DFT results

Calculations on monoclinic PbCaRb2Cl6 in P2_1/c, monoclinic with r2SCAN+rVV10 yield an average Bader charge of Rb of 0.87 e, an average Bader charge of Ca of 1.59 e, an average Bader charge of Pb of 1.34 e and an average Bader charge of Cl of -0.78 e. With r2SCAN+rVV10, we obtain for tetragonal In5AgSe4S4 in P-42m, tetragonal a mean atomic volume of 26.8 Å^3/atom. With r²SCAN, we obtain for Sr2Pd4Sb3As in P-4m2 a (ρλ)_max (worst transport axis) of 53.4 ×10⁻¹⁶ Ω m². Calculations on hexagonal InNiNb4C2 in P-6m2, hexagonal with r²SCAN yield a Nb 4d orbital occupancy per atom of 4.1, a mean energy of the filled niobium 4d states measured from the Fermi level of -3.14 eV, a Ni 3d orbital occupancy per atom of 8.8, a mean energy of the filled nickel 3d states measured from the Fermi level of -2.05 eV, an In 5s orbital occupancy per atom of 1.0 and a mean energy of the filled indium 5s states measured from the Fermi level of -6.00 eV. With r²SCAN, we obtain for tetragonal Rh6MoMg in P4/mmm, tetragonal a calculated band gap of 0.00 eV. With r2SCAN+rVV10, we obtain for monoclinic Ta3Cs2Cl9 in C2/m, monoclinic an average Bader charge of Cs of 0.87 e, an average Bader charge of Ta of 1.43 e and an average Bader charge of Cl of -0.67 e. With r2SCAN+rVV10, we obtain for orthorhombic InSr11Sb9 in Iba2, orthorhombic a zz component of the In electric-field-gradient tensor in its principal axis system of -5.49 ×10²¹ V/m², an asymmetry parameter of the electric field gradient at In of 0.72, a magnitude of the In quadrupole coupling constant of 102 MHz and a highest-frequency In NQR line of 16.3 MHz. With r²SCAN, we obtain for hexagonal AuPdSr2As2 in P-6m2, hexagonal a wavelength of the dip in R(λ) of 670 nm and a dip reflectance of 26 %. Calculations on triclinic C10H10Br6CuN2 in P-1, triclinic with r2SCAN+rVV10 yield a mean Bader basin volume V_Bader of N of 13.5 Å^3, a mean Bader basin volume V_Bader of H of 5.3 Å^3, a mean Bader basin volume V_Bader of Cu of 14.5 Å^3, a mean Bader basin volume V_Bader of C of 10.2 Å^3 and a mean Bader basin volume V_Bader of Br of 38.0 Å^3. With r²SCAN, we obtain for orthorhombic Ga6YCa5 in Immm, orthorhombic a calculated band gap of 0.00 eV. With r2SCAN+rVV10, we obtain for monoclinic RhBiBr6 in C2, monoclinic a calculated band gap of 1.37 eV. With r2SCAN+rVV10, we obtain for K3Y3ZrTe8 in R-3m a ΔEf of -1.52 eV per atom. With r²SCAN, we obtain for hexagonal In13Pt9Ba4 in P-6m2, hexagonal a 5d-projected local density of states at the Fermi level per eV per barium atom of 0.49, a 5d-projected local density of states at the Fermi level per eV per platinum atom of 0.23, a 5s-projected local density of states at the Fermi level per eV per indium atom of 0.063 and a 5p-projected local density of states at the Fermi level per eV per indium atom of 0.42. Calculations on orthorhombic CrY2SrN4 in Cmcm, orthorhombic with r²SCAN yield a plasma frequency of 1.17 eV, an rms Fermi velocity ⟨v_F²⟩^(1/2) of 2.02 ×10⁵ m/s, a ρλ of 77.9 ×10⁻¹⁶ Ω m², a minimum plasma frequency of 0.38 eV, a largest intraband plasma frequency of 1.45 eV and a ρλ product along the best axis of 52.1 ×10⁻¹⁶ Ω m². With r2SCAN+rVV10, we obtain for tetragonal AlMnAg2Se4 in I-4, tetragonal an elastic stiffness constant C11 of 67.1 GPa, an elastic stiffness constant C12 of 57.6 GPa, an elastic stiffness constant C13 of 53.4 GPa, an elastic stiffness constant C33 of 65.4 GPa, an elastic stiffness constant C44 of 12.4 GPa and an elastic stiffness constant C66 of 16.6 GPa. With r2SCAN+rVV10, we obtain for hexagonal AuNa2Rb3P2 in P6_3/mmc, hexagonal an E_hull of 40 meV per atom, an E_coh per atom of 2.41 eV per atom, a ρ_calc of 3.78 g/cm3 and a ΔHf (incl. SOC) of -0.451 eV per atom. Calculations on hexagonal PdCo3 in P6_3/mmc, hexagonal with r²SCAN yield a (ρλ)_max (worst transport axis) of 12.8 ×10⁻¹⁶ Ω m² and a spin polarisation of the current of 78 %. With r2SCAN+rVV10, we obtain for monoclinic Pb2CaO2Cl2 in C2/m, monoclinic a mean atomic volume of 22.2 Å^3/atom. Calculations on orthorhombic V3SiN in Cmcm, orthorhombic with r²SCAN yield an elastic stiffness constant C44 of 74.3 GPa, an elastic stiffness constant C55 of 158 GPa and an elastic stiffness constant C66 of 176 GPa. Calculations on tetragonal Al8Ni4Sr in I4/mmm, tetragonal with r²SCAN yield a mean Bader basin volume V_Bader of Sr of 16.1 Å^3, a mean Bader basin volume V_Bader of Ni of 19.7 Å^3 and a mean Bader basin volume V_Bader of Al of 11.9 Å^3. With r²SCAN, we obtain for SrMg2PtZn in I4mm a Pt 5d orbital occupancy per atom of 9.5, a mean energy of the filled platinum 5d states measured from the Fermi level of -3.14 eV, a Zn 3d orbital occupancy per atom of 10 and a mean energy of the filled zinc 3d states measured from the Fermi level of -7.44 eV. Calculations on tetragonal SnGa5Mg4 in P4/mmm, tetragonal with r²SCAN yield a lightness (L*) of 94, an a* value of -2, a CIE b* of 0.00 and a CIELAB chroma C* of 2. With r2SCAN+rVV10, we obtain for orthorhombic VLiRb2S4 in Fddd, orthorhombic an electron density-of-states effective mass of 1.9 m0, an effective DOS Nc (T = 300 K) of 6.4e+19 cm⁻³, an energy difference between the first and second conduction bands of 0.05 eV, a hole mass of 2.1 m0, a hole DOS mass mdh of 3.6 m0 and an effective valence band density of states (300 K) of 1.7e+20 cm⁻³. Calculations on CaP3 in C2/m with r²SCAN yield a calculated band gap of 0.57 eV. Calculations on Na2Pd(SeO4)2 in P-1 with r²SCAN yield an elastic stiffness constant C24 of 0.6 GPa, an elastic stiffness constant C25 of 2.8 GPa, an elastic stiffness constant C26 of -5.7 GPa, an elastic stiffness constant C34 of 4.8 GPa, an elastic stiffness constant C35 of 5.1 GPa and an elastic stiffness constant C36 of 0.2 GPa. Calculations on Na2TiV2Se6 in P-1 with r²SCAN yield a Curie point of 236 K, a TMF of 562 K, a TCW of 562 K, a bandwidth of the spin-wave dispersion of 254 meV, a quadratic spin-wave dispersion coefficient of 205 meV Å² and an exchange stiffness coefficient of 1.3 pJ/m. Calculations on monoclinic Ni3Co4V2 in C2/m, monoclinic with r²SCAN yield a mean atomic volume of 11.0 Å^3/atom. With r2SCAN+rVV10, we obtain for tetragonal BiIn2IrLa in P4/mmm, tetragonal a mean Bader basin volume V_Bader of La of 23.7 Å^3, a mean Bader basin volume V_Bader of Ir of 25.4 Å^3, a mean Bader basin volume V_Bader of In of 24.5 Å^3 and a mean Bader basin volume V_Bader of Bi of 45.3 Å^3. With r²SCAN, we obtain for orthorhombic PdRhNi in Pmm2, orthorhombic a 3d-projected local density of states at the Fermi level per eV per nickel atom of 1.06, a 4d-projected local density of states at the Fermi level per eV per rhodium atom of 1.48 and a 4d-projected local density of states at the Fermi level per eV per palladium atom of 0.73. With r²SCAN, we obtain for rhombohedral IrMn3Zr2 in R-3m, rhombohedral a plasma frequency of 3.51 eV, an rms Fermi velocity ⟨v_F²⟩^(1/2) of 3.10 ×10⁵ m/s, a ρλ of 13.2 ×10⁻¹⁶ Ω m², a minimum plasma frequency of 3.43 eV, a largest intraband plasma frequency of 3.55 eV and a ρλ product along the best axis of 12.9 ×10⁻¹⁶ Ω m². With r²SCAN, we obtain for MnCoAlB2 in Amm2 a ΔEf of -0.33 eV per atom. Calculations on monoclinic CH3N4NaO2 in P2_1/c, monoclinic with r2SCAN+rVV10 yield a shear modulus of elasticity of 14.0 GPa, a modulus of elasticity of 36.4 GPa, a Poisson ratio (ν) of 0.30, a ρ_calc of 1.97 g/cm3, a modulus of hydrostatic compression of 27.0 GPa and a universal anisotropy index A^U of 3.6.